compound	space group	system	functional	electron affinity (EA) [eV]	expt.
Sn₂CaRb₂Se₄	C2/m	(0 1 0) slab, 8.3-Å-thick slab	PBEsol	3.17	-
Na₃Ba₃PBi₂	P6̄2m	(101̄0) slab, 14.5-Å-thick slab	HSE06	2.40	-
Li₃Cs₂I₅	C2/m	(0 1 0) slab, 7.0-Å-thick slab	HSE06	1.57	-
Al₂InP₂As	P6₃mc	(101̄0) slab, 3.5-Å-thick slab	MGGAC	2.90	-
AlIn₄Sb₅	I4̄m2	(1 0 0) slab, 9.1-Å-thick slab	r2SCAN+rVV10	3.87	-
UNCl	P4/nmm	(1 0 0) slab, 3.8-Å-thick slab	MS1	3.59	-
ScLuLa₂O₆	P3m1	(112̄0) slab, 3.7-Å-thick slab	HSE06	1.00	-
BiGaCsH	P3m1	(112̄0) slab, 9.1-Å-thick slab	MGGAC	2.40	-
B₃NPAs	Cm	(0 1 0) slab, 4.4-Å-thick slab	SG4	4.85	-
NaBH₄	P4₂/nmc	(1 1 0) slab, 9.0-Å-thick slab	TPSS	0.76	-
Li₂KF₃	I4/mmm	(1 0 0) slab, 9.4-Å-thick slab	r2SCAN	0.52	-
GaIn₄As₅	I4̄	(1 0 0) slab, 9.5-Å-thick slab	HISS	3.67	-
LiO₂Cl	-	two-dimensional structure	PBEsol	1.73	-
CaKRbH₄	I4mm	(1 0 0) slab, 6.6-Å-thick slab	HSE06	0.71	-
BiMgRb	P4/nmm	(1 0 0) slab, 9.9-Å-thick slab	HSE06	2.60	-
PbHfO3	R-3	(11-20) surface, 11.0 Å film	HISS	2.12	-
Al₃BN₂P₂	P3m1	(112̄0) slab, 8.2-Å-thick slab	HSE06	3.37	-
LiKS	P6₃/mmc	(112̄0) slab, 10.4-Å-thick slab	r2SCAN+D3(BJ)-ATM	1.51	-
AlIn₂PSb₂	I4̄m2	(1 0 0) slab, 6.6-Å-thick slab	r2SCAN	4.57	-
CsCaSbBr6	P312	(11-20) surface, 11.0 Å film	HISS	3.55	-
Zr₅Te₄	I4/m	(0 0 1) slab, 3.8-Å-thick slab	PBEsol	3.70	-
Pb₃SSe₂	P3̄m1	(112̄0) slab, 8.5-Å-thick slab	PBEsol	3.59	-
shcherbinaite (V₂O₅)	-	(1 0 0) slab, 7.1-Å-thick slab	r2SCAN+D3(BJ)	5.71	V2O5 (Pmmn): electron affinity 6.46 eV
CsRbH2Cl4	I422	(100) surface, 3.6 Å film	HSE06	1.38	-
CdAgNaSe₂	P3m1	(112̄0) slab, 8.7-Å-thick slab	vdW-DF-cx	3.70	-
cubic Li₂S	-	(1 1 0) slab, 16.0-Å-thick slab	PBEsol	2.01	-
Ag₃AsSe₄	Pmn2₁	(1 0 0) slab, 15.9-Å-thick slab	revTPSS	4.42	-
SrCa2N2	P-3m1	(11-20) surface, 9.8 Å film	PBEsol+D3	1.17	-
Y2Se3	C2/c	(010) surface, 18.0 Å film	WC	3.79	-
CrNa₂KO₄	I4̄2m	(1 0 0) slab, 8.6-Å-thick slab	r2SCAN	3.78	-
Bi₂MgBa₂	Cmc2₁	(1 1 0) slab, 9.6-Å-thick slab	PBEsol	2.29	-
Pb₂MgSSe₂	P3m1	(112̄0) slab, 8.2-Å-thick slab	HSE06	3.06	-